formula & theory & remark & 0 K thermochemical limit for the reaction [eV] \\
\hline
electron-attachment-induced cleavage of vapor-phase SiCl(SH) into neutral Si(SH) and the atomic chlorine anion & CCSD(T)//ωB97X-D3(BJ) & not checked against measurements & 0.78 \\
the gas-phase ion-pair formation e⁻ + ZrBr4 → ZrBr3⁺ + Br⁻ + e⁻ & PBE0-D3(BJ)//ωB97X-D3(BJ) & not checked against measurements & 8.56 \\
dissociative electron capture by PH(SiH$_{3}$) in the gas phase giving PH + SiH$_{3}$⁻ & B2GP-PLYP-D3(BJ)//ωB97X-D3(BJ) & not checked against measurements & 1.53 \\
NO⁻ formation from gaseous Mo(CO)(NO) by electron-induced ion-pair dissociation, leaving Mo(CO)⁺ & ωB97M-V//ωB97X-D3(BJ) & not checked against measurements; unsure, as CCSD(T) disagrees; a ground state's spin is unsure & 8.58 \\